DFT results

CuPt-ordered AlGaAs2 / r2SCAN meta-GGA / K/G 1.61 / longitudinal speed of sound 5.50 km s⁻¹ / shear-wave speed cs 3.21 km s⁻¹ / average sound speed v_avg 3.56 km s⁻¹ / T_Debye 374 K / minimum lattice thermal conductivity 0.82 W m⁻¹ K⁻¹
Au5Ca3 (P-62m, no. 189) / r2SCAN meta-GGA / ε1 at 633 nm -9.2 / ε2 at 633 nm 11